Simulation summary

CsGaGeSe3 (space group #63) by r2SCAN+rVV10 → Ga NQCC (absolute value) 28.2 MHz, highest zero-field quadrupole resonance frequency of the Ga nuclei 14.3 MHz, electric field gradient (EFG) V_zz at germanium nuclei 1.04 ×10²¹ V/m², EFG asymmetry (Ge) 0.64, Ge NQCC (absolute value) 4.94 MHz, highest zero-field quadrupole resonance frequency of the Ge nuclei 0.795 MHz
TiVPd intermetallic (space group #129) by r²SCAN → mean interband ε″ (800–2500 nm) 41
ClHg2P (space group #51) by r2SCAN+rVV10 → Bader partial charge averaged over Hg sites 0.40 e, Bader partial charge averaged over P sites -0.17 e, Bader partial charge averaged over Cl sites -0.64 e
YMg14Ga intermetallic (space group #38) by r²SCAN → ΔE_f 0.0 eV atom⁻¹
strontium lead fluoride Sr5Pb3F (space group #140) by r²SCAN (remark: metallic, and in good metals electrons carry most of the heat) → ratio of bulk modulus to shear modulus 1.47, v_l 3.20 km/s, v_t 1.91 km/s, Debye sound velocity v_D 2.12 km/s, Debye temperature (Θ_D) 195 K, minimum lattice thermal conductivity 0.37 W/(m·K)
Ca2Pt3O8 (space group C2/m) by r²SCAN → electric field gradient (EFG) V_zz at calcium nuclei -2.73 ×10²¹ V/m², EFG asymmetry (Ca) 0.44, Ca NQCC (absolute value) 2.69 MHz, highest zero-field quadrupole resonance frequency of the Ca nuclei 0.565 MHz
AsNSr2Zn (space group #11) by r²SCAN → b-axis hole effective mass 0.11 m0, hole effective mass at 3° from the c axis 1.0 m0, hole mass 3° off the bc-plane normal 3.2 m0
barium nickel molybdenum oxide BaNiMo2O8 (space group #148) by r2SCAN+U → ΔE_f -2.1 eV atom⁻¹
sodium strontium aluminum arsenide NaSr2AlAs3 (space group #12) by r2SCAN+rVV10 shifted to the HSE06 gap → refractive index n along [010] at λ = 589 nm 3.10, index of refraction at 589 nm for light polarized 12° from the c-axis 3.12, refractive index at 589 nm for light polarized at 28° to a 3.46
hafnium zirconium bismuth antimonide HfZrBiSb (space group #164) by r2SCAN+rVV10 → resistivity × MFP, worst axis 54.6 ×10⁻¹⁶ Ω m²
Hf3CoCu2Al3 (space group P-62m) by r²SCAN → reflectivity at 450 nm 50 %, reflectivity at 550 nm 49 %, reflectivity at 633 nm 55 %, reflectivity at 650 nm 56 %
Mg4NiZn intermetallic (space group #140) by r²SCAN → reflectivity at 450 nm 74 %, reflectivity at 550 nm 72 %, reflectivity at 633 nm 72 %, reflectivity at 650 nm 74 %
barium strontium yttrium selenide Ba2SrYSe4 (space group #10) by r2SCAN+rVV10 → interband ε_2 at 3 eV 0.15, interband ε_2 at 5 eV 5.3
C7H4Cl5FOTi (space group #14) by r2SCAN+rVV10 → O NQCC (absolute value) 8.36 MHz, highest zero-field quadrupole resonance frequency of the O nuclei 2.42 MHz, electric field gradient (EFG) V_zz at fluorine nuclei 26.9 ×10²¹ V/m², EFG asymmetry (F) 0.28
rubidium strontium protactinium oxide Rb3Sr2PaO6 (space group #12) by r²SCAN → volume per atom 19 Å^3/atom
ScNi2Cu4 intermetallic (space group #139) by r²SCAN → optical dielectric constant (real part, 633 nm) -5.8, Im(ε) at 633 nm 19
C26H20Eu2N4O18 (space group #2) by r2SCAN+rVV10 → magnetization M 0.1 μ_B/atom
CaCu5Al7 (space group Imm2) by r²SCAN → interband ε_2 at 0.5 eV 56, interband ε_2 at 0.75 eV 49, interband ε_2 at 1 eV 38, interband ε_2 at 1.25 eV 32, interband ε_2 at 1.5 eV 32, interband ε_2 at 2 eV 31
Y3Mg4Ag4 intermetallic (space group #71) by r²SCAN (remark: metallic, and in good metals electrons carry most of the heat) → ratio of bulk modulus to shear modulus 4.21, v_l 3.87 km/s, v_t 1.64 km/s, Debye sound velocity v_D 1.86 km/s, Debye temperature (Θ_D) 194 K, minimum lattice thermal conductivity 0.49 W/(m·K)
Ba3Al2Sn4 (space group C2/m) by r²SCAN → 44 component of the elastic stiffness tensor in Voigt notation 23.9 GPa, 55 component of the elastic stiffness tensor in Voigt notation 20.3 GPa, 66 component of the elastic stiffness tensor in Voigt notation 36.0 GPa, 15 component of the elastic stiffness tensor in Voigt notation 2.3 GPa, 25 component of the elastic stiffness tensor in Voigt notation -1.5 GPa, 35 component of the elastic stiffness tensor in Voigt notation -6.3 GPa
Ti6V7 (space group R-3m) by r²SCAN → interband ε_2 at 3 eV 17, interband ε_2 at 5 eV 7.8
nickel tin silicide Ni5SnSi (space group #123) by r²SCAN → D(E_F) with spin-orbit interaction 0.18 per eV per atom
Ta5Au intermetallic (space group #65) by r²SCAN (remark: metallic, and in good metals electrons carry most of the heat) → ratio of bulk modulus to shear modulus 3.08, v_l 4.16 km/s, v_t 1.98 km/s, Debye sound velocity v_D 2.23 km/s, Debye temperature (Θ_D) 254 K, minimum lattice thermal conductivity 0.66 W/(m·K)
K4Na2SbAs (space group P-6m2) by r2SCAN+rVV10 → valence-band separation E_v1 − E_v2 0.00 eV
yttrium iridium gallium silicide Y2Ir4GaSi3 (space group #115) by r²SCAN → interband ε_2 at 3 eV 11, interband ε_2 at 5 eV 8.1
C20H16O2 (space group #2) by r2SCAN+rVV10 → ΔE_f -0.1 eV atom⁻¹
C13SbN2H11Br2 (space group #8) by r2SCAN+rVV10 shifted to the HSE06 gap → long-wavelength refractive index 1.98, high-frequency dielectric constant ε_∞ 3.90, n at 589 nm 2.08, long-wavelength birefringence 0.556, Δn at 589 nm 0.673, Abbe number 10
Bi5O12Sb2 (space group #12) by r²SCAN → interband ε_2 at 0.5 eV 0.30, interband ε_2 at 0.75 eV 2.2, interband ε_2 at 1 eV 3.3, interband ε_2 at 1.25 eV 4.2, interband ε_2 at 1.5 eV 1.8, interband ε_2 at 2 eV 1.6
C11H10Cl2N4OZn (space group Fdd2) by r2SCAN+rVV10 shifted to the HSE06 gap → threshold energy for direct absorption of 1 per micrometer 4.46 eV, computed absorption onset energy minus bandgap 0.00 eV, threshold energy for direct absorption of 10 per micrometer 4.53 eV, 589 nm absorption coefficient due to k-conserving transitions 0.00 per μm, ideal PCE at 0.5 μm absorber thickness (direct transitions only) 0.0 %
Mg5O4(OH)2 (space group P-3m1) by r2SCAN+rVV10 → density of states effective mass for electrons 0.56 m0, N_C (300 K) 1.1e+19 cm⁻³, E_CB2 − E_CB1 1.09 eV, m_h* 2.8 m0, m*_DOS,h 4.8 m0, effective valence band density of states (300 K) 2.6e+20 cm⁻³
AsNiO6Sb (space group #163) by r2SCAN+U → mean Ni Bader volume 9.5 Å3, mean Sb Bader volume 8.9 Å3, mean As Bader volume 5.8 Å3, mean O Bader volume 11.8 Å3
Fr2RbPuCl6 (space group Fm-3m) by r2SCAN+rVV10 → on-site magnetic moment m_Pu 4.68 μ_B